Computed values

Q: What does GGA-PBEsol give for IrPdNi₂Si₂ (P4mm, no. 99)?
A: The lowest optical phonon frequency at Γ (imaginary shown as negative) is 115.7 1/cm.